| formula | system | functional | remark | log10 γ (reaction probability per gas-phase collision with the surface, no blocking by the layer, 300 °C) |
|---|---|---|---|---|
| reaction Mo(CH2CHCH2)Cp(CO)2* → Mo(CH2CHCH2)(CO)2* + (Cp)* on Mo(110) precovered with 11.4 O per nm² | surface cell area 1.75 nm² | harmonic transition-state theory on optB88-vdW//rev-vdW-DF2 | the same calculation in rev-vdW-DF2 missed its lab check on clean surfaces' barriers; the layer has a lower arrangement that the search missed; the layer rearranges into a higher form than its reference, and a lower one may exist; a lower path may have been missed; only an estimate, as no saddle converged; may be too fast, as any rise to the separated fragments isn't counted; DFT didn't follow the whole path | -19.5 |